Simulation summary

We ran r2SCAN meta-GGA on a neutral vanadium monovacancy in Ta₂VO₆ [C2/m] (cell size N_atoms = 36) and found that its maximum site-projected spin moment is 2.263 Bohr magnetons.

We ran GGA-PBEsol on an IrF₄(100) slab [Fdd2] (11.7 Å thick film) (remark: doubtful) and found that its maximum site-projected spin moment is 1.323 Bohr magnetons.